Formula	Space group	Theory	Volume [Å³ per atom]
Ta$_{2}$ZnSn	Pmmm, orthorhombic	DFT-PBE	18.2